Calculated properties

Calculations on Sn3Si7 (R3m) (on the lattice of Ge3Si7) with GGA-PBEsol yield a nearest-neighbor distance averaged over all atoms of 2.310 Å and a Sn-site bond length averaged over the 4 nearest neighbours of 2.475 Å. Calculations on Sc2TeS (P63/mmc) (on the lattice of Y2TeS) with r²SCAN yield a nearest-neighbor distance averaged over all atoms of 2.830 Å and a Sc-site bond length averaged over the 3 nearest neighbours of 2.724 Å. With r²SCAN, we obtain for Ca1 S3 (Aea2) (-2.25% (001) biaxial strain, out-of-plane dimension fixed) a nearest-neighbor distance averaged over all atoms of 2.261 Å, a minimum distance from S to its nearest neighbors of 2.068 Å and a maximum first-shell bond length around sulfur of 2.068 Å. Calculations on F4 O2 Os1 Rb2 (C2/m) (sheared by +1.5% between the [010] and [100] axes) with r²SCAN yield a nearest-neighbor distance averaged over all atoms of 2.113 Å, a minimum distance from Rb to its nearest neighbors of 2.937 Å and a maximum first-shell bond length around rubidium of 3.274 Å. Calculations on wurtsalt ZnZrN2 (+3% (0001) biaxial strain, out-of-plane dimension fixed) with r²SCAN yield a nearest-neighbor distance averaged over all atoms of 2.075 Å, a minimum distance from Zr to its nearest neighbors of 2.169 Å and a maximum first-shell bond length around zirconium of 2.376 Å. With r2SCAN+D3(BJ), we obtain for S3 Ti1 (Cmcm) (+1.5% (010) biaxial strain, out-of-plane dimension fixed) a nearest-neighbor distance averaged over all atoms of 2.247 Å, a minimum distance from S to its nearest neighbors of 2.034 Å and a maximum first-shell bond length around sulfur of 2.675 Å. With r2SCAN+D3(BJ), we obtain for orthorhombic SiS2 (Ibam) (sheared by +5.4% between the [100] and [010] axes) a nearest-neighbor distance averaged over all atoms of 2.128 Å, a minimum distance from Si to its nearest neighbors of 2.128 Å and a maximum first-shell bond length around silicon of 2.129 Å. Calculations on Al1 Ge1 P1 (P3m1) (same cell size and shape as AlSiP) with r²SCAN yield a nearest-neighbor distance averaged over all atoms of 2.347 Å and a Ge-site bond length averaged over the 4 nearest neighbours of 2.389 Å. Calculations on Ag1 Cu1 (Pmmn) (same cell size and shape as AuAg) with GGA-PBEsol yield a nearest-neighbor distance averaged over all atoms of 2.769 Å and a Cu-site bond length averaged over the 12 nearest neighbours of 2.866 Å. With r²SCAN, we obtain for Al2 Cd1 Se4 (I-42m) (same cell size and shape as CuAl2Se4) a nearest-neighbor distance averaged over all atoms of 2.403 Å and a Cd-site bond length averaged over the 4 nearest neighbours of 2.580 Å. Calculations on BaS2O6 (R3) (on the lattice of CaS2O6) with r2SCAN+D3(BJ) yield a nearest-neighbor distance averaged over all atoms of 1.605 Å and a Ba-site bond length averaged over the 6 nearest neighbours of 2.831 Å. Calculations on Al2 Nb1 Ti2 (Amm2) (same cell size and shape as Ti2VAl2) with r²SCAN yield a nearest-neighbor distance averaged over all atoms of 2.618 Å and a Nb-site bond length averaged over the 11 nearest neighbours of 2.755 Å. With r²SCAN, we obtain for LaPt2Ge2 (I4/mmm) (on the lattice of LaNi2Ge2) a nearest-neighbor distance averaged over all atoms of 2.566 Å and a Pt-site bond length averaged over the 4 nearest neighbours of 2.460 Å. With r²SCAN, we obtain for Al1 Mn1 (Pm-3m) (+1.6% (110) biaxial strain, out-of-plane dimension fixed) a nearest-neighbor distance averaged over all atoms of 2.644 Å, a minimum distance from Al to its nearest neighbors of 2.644 Å and a maximum first-shell bond length around aluminum of 2.672 Å. With r²SCAN, we obtain for Au3 Se2 Ta1 Te2 (Cmm2) (same cell size and shape as Ag3TaSe2Te2) a nearest-neighbor distance averaged over all atoms of 2.604 Å and an Au-site bond length averaged over the 4 nearest neighbours of 2.705 Å. Calculations on C2 Mo1 V2 (R-3m) (same cell size and shape as TiV2C2) with r²SCAN yield a nearest-neighbor distance averaged over all atoms of 2.026 Å and a Mo-site bond length averaged over the 6 nearest neighbours of 2.181 Å.